Computed values

At the DFT-r2SCAN level, an In atom (bonded to 5 O; 2.92 Å from the defect) at interstitial H (charge +1; as a hydroxyl; nearest metals Zn at 2.6 Å, In at 2.7 Å, Zn at 2.8 Å, In at 2.9 Å and In at 3.2 Å) in amorphous In-Zn-O with In:Zn = 5:1 (remark: not checked against measurements; a learned potential made the glass; without the cell's charged background, about 0.2 eV higher per unit of positive charge; with the core hole its sign may differ) shows an initial-state In 1s binding-energy shift (relative to its element's mean in the defect-free film) of 0.10 eV and an initial-state In 1s binding-energy shift (relative to the same atom without the defect) of 0.10 eV.
According to DFT-r2SCAN, an In atom (bonded to 5 O; 2.60 Å from the defect) at interstitial H (charge +1; as a hydroxyl; nearest metals Zn at 2.2 Å, Ga at 2.5 Å, In at 2.6 Å, In at 2.9 Å and In at 2.9 Å) in amorphous indium gallium zinc oxide with an atomic ratio of In:Ga:Zn = 3:1:2 (remark: not checked against measurements; a learned potential made the glass; without the cell's charged background, about 0.2 eV higher per unit of positive charge; with the core hole its sign may differ) has an initial-state In 1s binding-energy shift (relative to its element's mean in the defect-free film) of 0.02 eV and an initial-state In 1s binding-energy shift (relative to the same atom without the defect) of 0.18 eV.
According to DFT-r2SCAN, an In atom (bonded to 5 O; to 6 O without the defect; 2.54 Å from the defect) at an O vacancy holding one H (charge +1; as H on metal; the missing O was bonded to 2 In and 2 Zn; nearest metals Zn at 1.7 Å, In at 2.5 Å, In at 2.7 Å, Zn at 2.8 Å and Ga at 3.1 Å) in amorphous In-Ga-Zn oxide (In:Ga:Zn = 5:1:3) (remark: not checked against measurements; a learned potential made the glass; includes a lasting rearrangement of the glass; without the cell's charged background, about 0.2 eV higher per unit of positive charge; with the core hole its sign may differ) has an initial-state In 1s binding-energy shift (relative to its element's mean in the defect-free film) of -0.11 eV and an initial-state In 1s binding-energy shift (relative to the same atom without the defect) of 0.09 eV.
At the DFT-r2SCAN level, an In atom (bonded to 6 O; 3.68 Å from the defect) at an O vacancy holding two H (charge 0; as two H on metals; the missing O was bonded to 3 In and 1 Ga; nearest metals Ga at 1.9 Å, In at 2.3 Å, In at 2.4 Å, In at 2.8 Å and In at 3.6 Å) in low-density amorphous InGaZnO4 (5.53 g/cm³) (remark: not checked against measurements; a learned potential made the glass; includes a lasting rearrangement of the glass; with the core hole its sign may differ) shows an initial-state In 1s binding-energy shift (relative to its element's mean in the defect-free film) of -0.35 eV and an initial-state In 1s binding-energy shift (relative to the same atom without the defect) of -0.12 eV.